At the r2SCAN molecular dynamics level, the recoil ejection of H3O from the surface of amorphous HfO2 with 6.7 OH per nm², then modified (added HCl: 6.7 per nm²) (kick along the outward normal to the group H3O as a whole, which has no covalent bonds to the surface and whose O lies 0.41 Å below the highest atom, 1.19 nm² cell at 0 K, one trajectory after a recoil of 3.361 eV) (remark: may be off, as the trajectory didn't conserve energy well; a learned potential made the glass) shows a H₂O exit angle relative to the normal as it clears the surface of 30 degrees, a tangential translational energy of the H₂O fragment as it breaks free of the surface of 0.10 eV, a rotational and vibrational kinetic energy of H₂O on leaving the surface of 0.04 eV, an E_kin of the slab at the instant the ejected H₂O clears the surface of 1.74 eV and a max. displacement in the slab as the H₂O group gets clear of 3.39 angstrom.